First-principles data

Compound; System; Theory; Remark; Common logarithm of the reaction rate in s⁻¹ per open site under 1 Torr of reactant gas at 400 °C; log10 of the rate constant (s⁻¹) for reaction from the adsorbed state at 100 °C; log10 of the rate constant (s⁻¹) for reaction from the adsorbed state at 200 °C; log10 of the rate constant (s⁻¹) for reaction from the adsorbed state at 300 °C; log10 of the rate constant (s⁻¹) for reaction from the adsorbed state at 400 °C
α-cristobalite SiO2(101) with 4.9 single silanols per nm²; "reaction Sn-O-H* + TiCl4 → Sn-O-TiCl3* + HCl (next cycle's ligand exchange; following O-H* + SnCl4 → O-SnCl3* + HCl and then O-SnCl3* + H2O → O-SnCl2(OH)* + HCl and then O-SnCl2(OH)* + H2O → O-SnCl(OH)2* + HCl and then O-SnCl(OH)2* + H2O → O-Sn(OH)3* + HCl; the grafted Sn is bonded to one O and one OH of the surface), 1.63 nm² cell"; transition-state theory on r2SCAN+rVV10; "this method missed its lab check on barriers; a lower path may exist; the products lie above the transition state; the starting surface has a lower form"; 4.3; 4.7; 6.4; 7.6; 8.3